DFT results

LDA predicts that zb-ZnO:Y with Y on 8.33% of cation sites and compensating cation vacancies on 4.17% (cell and ions relaxed to zero stress, single Zn42Y4O48 SQS cell) (remark: the same calculation in HSE06 missed its lab check) has a computed VBM–CBM gap (counting any defect levels) of 1.1 eV. rev-vdW-DF2 with spin-orbit coupling gives an AbC AbC parallel bilayer of CdI2-structured ZnBr2 (bottom-up stacking notation, uppercase anions) (remark: not checked against measurements) a computed VBM–CBM gap of 3.1 eV.